DFT results

Crystal, Symmetry, Case, Theory, Remark, Formation energy [eV]
SrAl6HfO12, C2, "neutral Al vacancy (site 4 of 4), 40-atom cell, from the pure elements", vdW-DF2, doubtful: it includes the strain energy of another functional's geometry, 9.96